First-principles data

When HfZr2NiAu2Al3 (Amm2) is calculated with DFT (r2SCAN), the average Bader charge of Hf is 1.68 e, the average Bader charge of Zr is 1.63 e, the average Bader charge of Ni is -2.93 e, the average Bader charge of Au is -2.88 e and the average Bader charge of Al is 1.25 e. When orthorhombic NaMn2CrF8 (Cmmm) is calculated with r2SCAN+U, the average Bader charge of Na is 0.91 e, the average Bader charge of Mn is 1.67 e, the average Bader charge of Cr is 2.06 e and the average Bader charge of F is -0.79 e.